First-principles data

At the r2SCAN+rVV10 level, Cu (111)/anti-CdI2-structured Ta2C (0001) shows a separation work of 4.48 J/m², a W_adh (upper limit 2 × metal surface energy) of 3.71 J/m², a contact angle of 0 ° and an interfacial distance of 2.15 Å.
At the r2SCAN+rVV10 level, orthorhombic Ag3Sn (001) on a ζ-Fe2N-type W2C (101) substrate shows an ideal work of separation (W_sep) of 2.76 J/m², a shortest nearest-neighbour distance across the interface of 2.31 Å and an interfacial contact potential of 0.104 eV.
At the r2SCAN+rVV10 level, F-43m InP(100) on Fm-3m PbS(100) shows an ideal work of separation (W_sep) of 0.790 J/m², a shortest nearest-neighbour distance across the interface of 2.75 Å and an interface dipole barrier of 0.535 eV.
At the r2SCAN+rVV10 level, P6/mmm MgB2(10-10) on R3m RbIO3(11-20), fit 2 (remark: this method failed a lab check: work of separation) shows an ideal work of separation (W_sep) of 2.64 J/m².
At the r2SCAN+rVV10 level, cubic GaSb (110) on an antifluorite Na2O (110) substrate shows an ideal work of separation (W_sep) of 0.770 J/m², a shortest nearest-neighbour distance across the interface of 1.84 Å and an interface dipole barrier of 2.21 eV.
According to r2SCAN+rVV10, Fm-3m PbSe(111) on Immm CsO(010) has an ideal work of separation (W_sep) of 0.477 J/m², a shortest nearest-neighbour distance across the interface of 2.42 Å and an interface dipole barrier of 1.19 eV.
At the r2SCAN+rVV10 level, yellow TlI (001) on an orthorhombic Sc2Se3 (001) substrate shows an ideal work of separation (W_sep) of 0.563 J/m², a shortest nearest-neighbour distance across the interface of 2.93 Å and an interface dipole barrier of -0.437 eV.
According to r2SCAN+rVV10, cubic RbI (100) on a cubic Si (100) substrate, lattice match 3 has an ideal work of separation (W_sep) of 0.326 J/m², a shortest nearest-neighbour distance across the interface of 3.04 Å and an interface dipole barrier of -2.40 eV.
At the r2SCAN+rVV10 level, cubic NaBr (100) on a tetragonal SnO2 (110) substrate shows an ideal work of separation (W_sep) of 0.610 J/m², a shortest nearest-neighbour distance across the interface of 2.27 Å and an interface dipole barrier of -1.66 eV.
At the r2SCAN+rVV10 level, rhombohedral NaLuS2 (10-14) on an α-NaFeO2-type KBiS2 (10-11) substrate shows an ideal work of separation (W_sep) of 0.391 J/m², a shortest nearest-neighbour distance across the interface of 2.76 Å and an interface dipole barrier of 0.439 eV.
According to r2SCAN+rVV10, hexagonal Co (10-11) on an orthorhombic perovskite KNbO3 (010) substrate (remark: this method failed a lab check: work of separation) has an ideal work of separation (W_sep) of 1.15 J/m².
At the r2SCAN+rVV10 level, cubic FeNi3 (100) on a vacancy-ordered double perovskite Cs2ZrCl6 (100) substrate (remark: this method failed a lab check: work of separation) shows an ideal work of separation (W_sep) of 0.313 J/m².
At the r2SCAN+rVV10 level, α-Ga (100) on an orthorhombic BaPd (010) substrate shows an ideal work of separation (W_sep) of 1.24 J/m², a shortest nearest-neighbour distance across the interface of 2.52 Å and an interfacial contact potential of 2.29 eV.
According to r2SCAN+rVV10, P-3m1 Sc2C(0001) on P3121 Te(10-10) (remark: this method failed a lab check: work of separation) has an ideal work of separation (W_sep) of 2.86 J/m².
At the r2SCAN+rVV10 level, Fm-3m Rb2Se(111) on R-3 In6WO12(0001) shows an ideal work of separation (W_sep) of 0.353 J/m², a shortest nearest-neighbour distance across the interface of 2.90 Å and an interface dipole barrier of -1.66 eV.
At the r2SCAN+rVV10 level, F-43m AlAs(110) on I-42d CuInS2(110), fit 3 shows an ideal work of separation (W_sep) of 0.750 J/m², a shortest nearest-neighbour distance across the interface of 2.27 Å and an interface dipole barrier of -0.103 eV.
At the r2SCAN+rVV10 level, hexagonal NbN (10-10) on an orthorhombic GeAsSe (001) substrate (remark: this method failed a lab check: work of separation) shows an ideal work of separation (W_sep) of 0.322 J/m².
According to r2SCAN+rVV10, tetragonal TaMoN (001) on a β-Mn-type Mo3Al2C (100) substrate has an ideal work of separation (W_sep) of 3.01 J/m², a shortest nearest-neighbour distance across the interface of 1.96 Å and an interfacial contact potential of -1.79 eV.
At the r2SCAN+rVV10 level, α-CaF2 (110) on a M'-type GdTaO4 (001) substrate shows an ideal work of separation (W_sep) of 1.05 J/m², a shortest nearest-neighbour distance across the interface of 2.22 Å and an interface dipole barrier of -1.88 eV.
According to r2SCAN+rVV10, orthorhombic LaAsTe (100) on a hexagonal ZnO (10-10) substrate has an ideal work of separation (W_sep) of 1.15 J/m², a shortest nearest-neighbour distance across the interface of 2.39 Å and an interface dipole barrier of -2.12 eV.
According to r2SCAN+rVV10, tetragonal ThOS (001) on a defect chalcopyrite ZnIn2Se4 (001) substrate, lattice match 2 has an ideal work of separation (W_sep) of 0.971 J/m², a shortest nearest-neighbour distance across the interface of 2.58 Å and an interface dipole barrier of 0.156 eV.
According to r2SCAN+rVV10, orthorhombic Y4C5 (100) on a tetragonal MoSi2 (101) substrate, lattice match 3 has an ideal work of separation (W_sep) of 2.12 J/m², a shortest nearest-neighbour distance across the interface of 1.97 Å and an interfacial contact potential of -1.63 eV.
At the r2SCAN+rVV10 level, trigonal BaSb2O6 (10-11) on a wurtzite-derived Zn2PN3 (100) substrate shows an ideal work of separation (W_sep) of 1.53 J/m², a shortest nearest-neighbour distance across the interface of 1.95 Å and an interface dipole barrier of 0.191 eV.
According to r2SCAN+rVV10, α-Ti2Se (100) on a tetragonal HgCdTe2 (100) [zincblende (110)] substrate (remark: this method failed a lab check: work of separation) has an ideal work of separation (W_sep) of 1.93 J/m².
At the r2SCAN+rVV10 level, hexagonal MnTe (0001) on a rhombohedral Al2O3 (0001) substrate shows an ideal work of separation (W_sep) of 0.326 J/m², a shortest nearest-neighbour distance across the interface of 2.94 Å and an interface dipole barrier of -1.21 eV.
At the r2SCAN+rVV10 level, F-43m InP(100) on I-43m Li3NbO4(100), fit 2 shows an ideal work of separation (W_sep) of 0.606 J/m², a shortest nearest-neighbour distance across the interface of 2.20 Å and an interface dipole barrier of 1.02 eV.
According to r2SCAN+rVV10, tetragonal InGaAs2 (112) [zincblende (110)] on a cubic Ge (110) substrate, lattice match 3 has an ideal work of separation (W_sep) of 1.97 J/m², a shortest nearest-neighbour distance across the interface of 2.44 Å and an interface dipole barrier of -0.245 eV.
According to r2SCAN+rVV10, orthorhombic VB (010) on a hexagonal Ru (10-10) substrate has an ideal work of separation (W_sep) of 5.73 J/m², a shortest nearest-neighbour distance across the interface of 2.18 Å and an interfacial contact potential of -0.645 eV.
At the r2SCAN+rVV10 level, bct In (001) on a rutile-type IrO2 (101) substrate, lattice match 4 shows an ideal work of separation (W_sep) of 2.50 J/m², a shortest nearest-neighbour distance across the interface of 2.19 Å and an interfacial contact potential of -1.32 eV.
At the r2SCAN+rVV10 level, tetragonal Ni2B (101) on an orthorhombic NiSi (011) substrate, lattice match 2 shows an ideal work of separation (W_sep) of 3.96 J/m², a shortest nearest-neighbour distance across the interface of 2.09 Å and an interfacial contact potential of 0.196 eV.
According to r2SCAN+rVV10, Pm-3m CoAl(110) on R-3m Sb(01-15), fit 3 has an ideal work of separation (W_sep) of 1.74 J/m², a shortest nearest-neighbour distance across the interface of 2.44 Å and an interfacial contact potential of 0.836 eV.
According to r2SCAN+rVV10, trigonal TiS2 (0001) on a trigonal La2O2Se (0001) substrate has an ideal work of separation (W_sep) of 0.432 J/m², a shortest nearest-neighbour distance across the interface of 3.01 Å and an interface dipole barrier of 1.30 eV.